| Compound | Symmetry | Case | Method | Result |
|---|---|---|---|---|
| Pb3O2Br2 | Pnma, #62 | - | r2SCAN+rVV10, averaged at 300 K | average effective mass of holes 3.44 m_0 |
| WTe2Br | Pmmn, #59 | - | r2SCAN+rVV10 | total magnetic moment per atom 0.00 μ_B/atom |
| potassium hexachloroniobate(V) | I-4, #82 | temperature: 600, doping: 21 | DFT (r2SCAN) | calculated band gap with SOC (negative for band overlap) 2.47 eV |
| CsB2C4 | P-62m, #189 | - | DFT (r2SCAN) | total magnetic moment per atom 0.00 μ_B/atom |